Computed values

compound & space group & functional & remark & ΔE$_{mix}$ vs. R3m HgZnSTe and R3m HgZnSeTe [meV/atom] \\
\hline
Hg2Zn2SeSTe2 & Pm & HSE06 & doubtful: it includes the strain energy of another functional's geometry & 0.207 \\